First-principles data

PBE0-D4//rev-vdW-DF2 run on solid CaMg(hmds)4, molecular solid with P1̄ symmetry, 2-formula-unit primitive cell, idealized ordered version of a disordered crystal (remark: the same calculation in rev-vdW-DF2 missed its lab check on differences between like compounds) finished: electronic sublimation energy (no vibrational corrections) = 147.5 kJ/mol, estimated sublimation enthalpy ΔH_sub at 298 K (static ΔE_sub − 2RT) = 142.6 kJ/mol, ΔE_disp (D4 part of the static sublimation energy) = 175.7 kJ/mol
PBE0-D4//rev-vdW-DF2 run on solid Ti(C10H18N2P)3 (C10H18N2P has SMILES CC(C)(C)c1n[n-]c(C(C)(C)C)p1), molecular crystal, space group P-1, 2 formula units per primitive cell, an ordered model of a disordered crystal (remark: the same calculation in rev-vdW-DF2 missed its lab check on differences between like compounds) finished: electronic sublimation energy (no vibrational corrections) = 149.6 kJ/mol, estimated sublimation enthalpy ΔH_sub at 298 K (static ΔE_sub − 2RT) = 144.7 kJ/mol, ΔE_disp (D4 part of the static sublimation energy) = 176.2 kJ/mol
r2SCAN-D4//rev-vdW-DF2 run on solid Ce(C13H32N3Si2)(hmds)2 (C13H32N3Si2 has SMILES CC(C)N=C([N-]C(C)C)N([Si](C)(C)C)[Si](C)(C)C), molecular crystal, space group P21/c, Z = 4 in the primitive cell (remark: the same calculation in rev-vdW-DF2 missed its lab check on differences between like compounds) finished: electronic sublimation energy (no vibrational corrections) = 140.9 kJ/mol, estimated sublimation enthalpy ΔH_sub at 298 K (static ΔE_sub − 2RT) = 135.9 kJ/mol, ΔE_disp (D4 part of the static sublimation energy) = 114.6 kJ/mol
PBE0-D4//rev-vdW-DF2 run on solid Co(C15H23Si2)2 (C15H23Si2 has SMILES C[Si](C)(C)c1cc([Si](C)(C)C)[c-]2ccccc12), molecular crystal, space group P21/c, 4 formula units per primitive cell (remark: the same calculation in rev-vdW-DF2 missed its lab check on differences between like compounds) finished: electronic sublimation energy (no vibrational corrections) = 140.7 kJ/mol, estimated sublimation enthalpy ΔH_sub at 298 K (static ΔE_sub − 2RT) = 135.8 kJ/mol, ΔE_disp (D4 part of the static sublimation energy) = 167.2 kJ/mol